First-principles data

formula	symmetry	functional	remark	E_form [eV/atom]	measured
Cu4Sn2S2Te3Se	P1	DFT-LDA	doubtful: it includes the strain energy of another functional's geometry	-0.11	-
Ba2LaTaO6	C2/m	DFT-LDA	-	-3.50	-
CuAl2 (copper dialuminide)	Cmcm	PET-OMat-S (machine-learned potential)	-	-0.07	CuAl2 (I4/mcm): formation enthalpy -9.75 kcal/mol (298 K)
CoMn8	I4/mmm	r2SCAN meta-GGA	not the ground state; doubtful	0.50	-
Cd3Al2Te6	R3	r2SCAN meta-GGA	-	-0.55	-
Sc8In2AlGa	Imm2	r2SCAN meta-GGA	-	-0.47	-
Ta2V3Co	R-3m	r2SCAN meta-GGA	-	-0.16	-
InAl3N3Sb	P3m1	RPA@r2SCAN	-	-1.02	-
Mg2SnO4 (magnesium orthostannate)	P-3m1	r2SCAN meta-GGA	-	-2.28	-
CaMgPtGe2	I-4m2	r2SCAN+SOC	-	-0.69	-
delta-Pd2Al3	-	optPBE-vdW	-	-0.76	-
NbReSSe3	P3m1	r2SCAN+D3(BJ)	-	-0.68	-
CuIr3	Cmmm	PET-MAD-S 1.6 (machine-learned potential)	-	0.13	-
BaMg2AgIn	I4mm	DFT-LDA	-	-0.28	-
Zn2GeSiP4	I-42m	DFT (PBEsol)	-	-0.23	-
P4Te3	R-3m	DFT (PBEsol)	-	0.17	-